First-principles data

When interstitial Zr (Zr_i) in diamond cubic Si (space group Fd-3m, cubic) (charge 0, spin 1, about C3v symmetry, nucleus: Si with 4 Si at 2.35 to 2.36 Å, 5.96 Å from the atom with the most spin, mean of 6 alike) is calculated with DD-PBE0 on HSE06 geometries (remark: the ground state is unsure; not fully relaxed), the net unpaired spin inside the atomic Voronoi polyhedron is 0.008 electrons.

We ran PBEsol on HSE06 geometries on an Au-on-Si substitution (Au_Si) in beta-Si3N4 (charge -2, spin 1/2, about C1 symmetry, nucleus: Si with 4 N at 1.67 to 1.75 Å, 3.14 Å from the atom with the most spin) and found that its net unpaired spin inside the atomic Voronoi polyhedron is 0.013 electrons.